{"compound": "ScHfSn4", "space_group": "Amm2", "method": "r²SCAN", "mean Bader charge (Sc) [e]": 1.43, "mean Bader charge (Hf) [e]": 1.28, "mean Bader charge (Sn) [e]": -0.68}
{"compound": "rubidium cerium cadmium selenide (RbCeCdSe₃)", "space_group": "Cmcm", "method": "r2SCAN+rVV10", "mean Bader charge (Rb) [e]": 0.82, "mean Bader charge (Ce) [e]": 1.80, "mean Bader charge (Cd) [e]": 0.64, "mean Bader charge (Se) [e]": -1.09}
{"compound": "YCo2Zn10", "space_group": "Fmmm", "method": "r²SCAN", "mean Bader charge (Y) [e]": 1.67, "mean Bader charge (Co) [e]": -0.26, "mean Bader charge (Zn) [e]": -0.11}
{"compound": "potassium indium actinium bromide (KIn₂AcBr₆)", "space_group": "R3", "method": "r2SCAN+rVV10", "mean Bader charge (K) [e]": 0.85, "mean Bader charge (In) [e]": 0.73, "mean Bader charge (Ac) [e]": 2.16, "mean Bader charge (Br) [e]": -0.75}
{"compound": "magnesium silver antimonide (MgAg₄Sb)", "space_group": "C2/m", "method": "r²SCAN", "mean Bader charge (Mg) [e]": 1.56, "mean Bader charge (Ag) [e]": -0.31, "mean Bader charge (Sb) [e]": -0.33}
{"compound": "Ba-Pd-In-Sn compound BaPd₄In₂Sn", "space_group": "R3̄m", "method": "r²SCAN", "mean Bader charge (Ba) [e]": 1.27, "mean Bader charge (Pd) [e]": -0.70, "mean Bader charge (In) [e]": 0.42, "mean Bader charge (Sn) [e]": 0.67}
{"compound": "WMnB", "space_group": "Pnma", "method": "r²SCAN", "mean Bader charge (W) [e]": 0.76, "mean Bader charge (Mn) [e]": 0.35, "mean Bader charge (B) [e]": -1.11}
{"compound": "BiCu2S3", "space_group": "Fdd2", "method": "r²SCAN", "mean Bader charge (Bi) [e]": 1.24, "mean Bader charge (Cu) [e]": 0.59, "mean Bader charge (S) [e]": -0.81}
{"compound": "Tl₂AgSbCl₆", "space_group": "P2₁/c", "method": "r2SCAN+rVV10", "mean Bader charge (Tl) [e]": 0.78, "mean Bader charge (Ag) [e]": 0.65, "mean Bader charge (Sb) [e]": 1.67, "mean Bader charge (Cl) [e]": -0.65}
{"compound": "hafnium chromium silicide (Hf₂Cr₃Si)", "space_group": "P6₃/mmc", "method": "r²SCAN", "mean Bader charge (Hf) [e]": 1.25, "mean Bader charge (Cr) [e]": -0.38, "mean Bader charge (Si) [e]": -1.37}
{"compound": "Sc-Rh-Au compound ScRhAu₂", "space_group": "I4/mmm", "method": "r²SCAN", "mean Bader charge (Sc) [e]": 1.67, "mean Bader charge (Rh) [e]": -0.52, "mean Bader charge (Au) [e]": -0.57}
{"compound": "NaBa2AcTe4", "space_group": "P2/m", "method": "r2SCAN+rVV10", "mean Bader charge (Na) [e]": 0.86, "mean Bader charge (Ba) [e]": 1.40, "mean Bader charge (Ac) [e]": 1.92, "mean Bader charge (Te) [e]": -1.40}